{"formula": "Al₄InSb₅(110) slab", "sg": "Imm2", "xc": "r2SCAN+rVV10", "surface energy [J/m²]": 0.84}
{"formula": "Cd2Be3Se5", "sg": "C2", "case": "(42-3) surface", "xc": "r2SCAN+rVV10", "surface energy [J/m²]": 0.56}
{"formula": "Nb₂S(202̄3) slab", "sg": "P6₃/mmc", "xc": "r2SCAN+D4", "remark": "perhaps lowered by a distortion", "surface energy [J/m²]": 1.71}
{"formula": "Pd₇BaClF₁₅(011̄2) slab", "sg": "R3", "xc": "r2SCAN meta-GGA", "surface energy [J/m²]": 0.52}
{"formula": "TiZn₄Mg₁₁S₁₆(1̄11) slab", "sg": "P1", "xc": "r2SCAN meta-GGA", "surface energy [J/m²]": 0.62}
{"formula": "InZn₂Cd₉PTe₁₁(112̄0) slab", "sg": "P3m1", "xc": "r2SCAN meta-GGA", "surface energy [J/m²]": 0.31}
{"formula": "Ti₂TlRbO₅(010) slab", "sg": "Cm", "xc": "r2SCAN meta-GGA", "surface energy [J/m²]": 0.52}
{"formula": "Ni₇MgGe₄O₁₆(112̄0) slab", "sg": "R3̄m", "xc": "r2SCAN meta-GGA", "surface energy [J/m²]": 1.96}
{"formula": "Hf3Ge", "sg": "P42/n", "case": "(001) surface", "xc": "r2SCAN meta-GGA", "surface energy [J/m²]": 1.97}
{"formula": "MgZr3N", "sg": "Pm-3m", "case": "(221) surface", "xc": "r2SCAN meta-GGA", "surface energy [J/m²]": 1.97}
{"formula": "Ir₄LaCsGe₄(001) slab", "sg": "P4/nmm", "xc": "r2SCAN meta-GGA", "surface energy [J/m²]": 0.32}
{"formula": "Ga₂Ti₅(001) slab", "sg": "P2₁/m", "xc": "GGA-PBEsol", "surface energy [J/m²]": 2.06}
{"formula": "ZnV₂N(001) slab", "sg": "Cmcm", "xc": "GGA-PBEsol", "surface energy [J/m²]": 1.95}
{"formula": "VCsO₂Cl₂(211) slab", "sg": "Pnma", "xc": "r2SCAN+rVV10", "surface energy [J/m²]": 0.24}
{"formula": "SnAuLa(111) slab", "sg": "F4̄3m", "xc": "r2SCAN meta-GGA", "surface energy [J/m²]": 1.17}
{"formula": "Zr5In7Ga5Sn3", "sg": "Cccm", "case": "(041) surface", "xc": "r2SCAN meta-GGA", "surface energy [J/m²]": 1.06}